Simulation summary

Formula; Theory; Remark; Result
a-Al₂O₃ with a Ba₃Pt metal gate; r2SCAN; a learned potential made the glass; work function of the parted electrode 2.27 eV
Ga on amorphous Al2O3; r2SCAN; a learned potential made the glass; "work function of the parted electrode 4.22 eV; unrelaxed work of separation 0.748 J/m²"
BaIr on amorphous Al2O3; r2SCAN; a learned potential made the glass; "work function of the parted electrode 2.29 eV; unrelaxed work of separation 2.06 J/m²"
a-HfSiO₄ with a CoHf metal gate; r2SCAN; a learned potential made the glass; "work function of the parted electrode 3.41 eV; unrelaxed work of separation 2.15 J/m²"
a-HfO₂ with a Ca metal gate; r2SCAN; a learned potential made the glass; work function of the parted electrode 2.87 eV
a-HfO₂ with a Pb metal gate; r2SCAN; a learned potential made the glass; "work function of the parted electrode 3.85 eV; unrelaxed work of separation 0.238 J/m²"
a-Al₂O₃ with a TaSi₃ metal gate; r2SCAN; a learned potential made the glass; "work function of the parted electrode 4.62 eV; unrelaxed work of separation 1.29 J/m²"
a-Al₂O₃ with a BaTa metal gate; r2SCAN; a learned potential made the glass; "work function of the parted electrode 2.32 eV; unrelaxed work of separation 2.15 J/m²"
Ir3Ni on amorphous ZrO2; r2SCAN; a learned potential made the glass; "work function of the parted electrode 4.96 eV; unrelaxed work of separation 1.92 J/m²"
AuPd on amorphous Al2O3; r2SCAN; a learned potential made the glass; "work function of the parted electrode 5.11 eV; unrelaxed work of separation 0.760 J/m²"
a-HfSiO₄ with a BaLa metal gate; r2SCAN; a learned potential made the glass; work function of the parted electrode 2.32 eV
a-ZrO₂ with an IrSr metal gate; r2SCAN; a learned potential made the glass; "work function of the parted electrode 2.61 eV; unrelaxed work of separation 2.63 J/m²"